Within DFT (LDA), HfTe2 (P-3m1) is found to have a density of states within about 0.2 eV of the Fermi level of 0.310 states/eV per atom and a mean Fermi velocity of 5.218 10⁵ m/s. NaCl-type SnSb was studied in DFT (r2SCAN), where its density of states within about 0.2 eV of the Fermi level equals 0.379 states/eV per atom and its mean Fermi velocity equals 14.66 10⁵ m/s. YBaCuRuO5 (P4mm) (+1.6% biaxial strain parallel to (001), zero out-of-plane strain) was studied in DFT-PBEsol, where its density of states within about 0.2 eV of the Fermi level equals 0.435 states/eV per atom, its spin polarisation near the Fermi level equals 0.92 %, its energy relative to the unstrained cell equals 8.951 meV/atom and its mean in-plane stress, positive in tension equals 7.188 GPa. Within DFT-PBE, Fe3Co (Pm-3m) (in the unit cell of Fe3Pt) is found to have a density of states within about 0.2 eV of the Fermi level of 1.338 states/eV per atom, a spin polarisation near the Fermi level of -76.94 % and a largest spin moment on one atom of 2.729 μB. Within WC, HfTa2NbN4 (Cmmm) is found to have a density of states within about 0.2 eV of the Fermi level of 0.386 states/eV per atom. Within DFT-PBE, a freestanding sheet of NbSSe is found to have a density of states within about 0.2 eV of the Fermi level of 0.931 states/eV per atom and a mean in-plane Young's modulus of the sheet of 84.90 N/m. Within DFT (r2SCAN), tetragonal Pt2Si is found to have a density of states within about 0.2 eV of the Fermi level of 0.236 states/eV per atom and a mean Fermi velocity of 11.09 10⁵ m/s. WAlN2 (P3m1) was studied in DFT-PBEsol, where its density of states within about 0.2 eV of the Fermi level equals 0.660 states/eV per atom and its mean Fermi velocity equals 2.477 10⁵ m/s. ordered Hf0.5Zr0.5 (P-6m2) (at p = 6 GPa) was studied in r2SCAN+SOC, where its density of states within about 0.2 eV of the Fermi level equals 0.735 states/eV per atom and its mean Fermi velocity equals 3.553 10⁵ m/s. Ag2H2OS (Pm) (in the unit cell of Na2H2OS) was studied in DFT-PBEsol (remark: doubtful), where its density of states within about 0.2 eV of the Fermi level equals 0.058 states/eV per atom. LaIrP (I41md) (-2.25% biaxial strain in the (110) plane) was studied in DFT (r2SCAN), where its density of states within about 0.2 eV of the Fermi level equals 0.631 states/eV per atom, its energy relative to the unstrained cell equals 14.88 meV/atom and its mean in-plane stress, positive in tension equals -5.125 GPa. Within DFT-PBE, NbO2 (I41/amd) is found to have a density of states within about 0.2 eV of the Fermi level of 0.247 states/eV per atom. Within GFN1-xTB (tight binding), SnGe9 (R3m) is found to have a density of states within about 0.2 eV of the Fermi level of 0.052 states/eV per atom, a shear modulus (Hill average) of 29.08 GPa, a Young's modulus (Hill average) of 76.27 GPa, an elastic constant C11 of 105.9 GPa, an elastic constant C12 of 48.92 GPa and an elastic constant C13 of 44.23 GPa. PtAl2 (I4/mmm) was studied in PW91, where its density of states within about 0.2 eV of the Fermi level equals 0.239 states/eV per atom and its mean Fermi velocity equals 9.868 10⁵ m/s. hcp K (P63/mmc) was studied in DFT-PBE, where its density of states within about 0.2 eV of the Fermi level equals 0.755 states/eV per atom. Within DFT (LDA), CaZrBi2 (R-3m) is found to have a density of states within about 0.2 eV of the Fermi level of 0.270 states/eV per atom and a mean Fermi velocity of 5.867 10⁵ m/s.